crystal	space group	case	method	linear CTE at 300 K (MD, universal potential) [ppm/K]
Ni₂GaO₄	Fd-3m	temperature: 1600	PET-OMat, by classical dynamics at 300 K	10.2